PBEsol run on orthorhombic intermetallic Ag9Cu (No. 47), (110) surface plane, 6.9 Å thick layer (remark: doubtful) finished: workfunction = 4.64 eV
PBEsol run on RhPdAs, (10-10) film, about 11 Å thick (on the ordered crystal's own axes), with Cu for the outermost Pd finished: workfunction = 4.71 eV
r²SCAN run on MgPd3Cu2 (P-3m1), (10-10) surface, 11.1 Å film (remark: doubtful: the k-mesh, or the interpolation on it, may be too coarse) finished: workfunction = 4.52 eV
r²SCAN+D3(BJ)-ATM run on triclinic intermetallic Ti2Ta4Nb (No. 2), (010) surface plane, 18.3 Å thick layer finished: workfunction = 4.04 eV
PBEsol run on hexagonal intermetallic Ti2FeAl3 (No. 194), (10-10) surface plane, 13.1 Å thick layer finished: workfunction = 3.98 eV
HISS run on half-Heusler MgPdSb (F-43m), (110) surface, 6.6 Å film finished: workfunction = 4.44 eV
HSE06 run on orthorhombic intermetallic V5Cu (No. 65), (010) surface plane, 6.0 Å thick layer finished: workfunction = 4.84 eV
r²SCAN run on D022-Ni3Ti, (100) surface plane, 7.1 Å thick layer finished: workfunction = 4.37 eV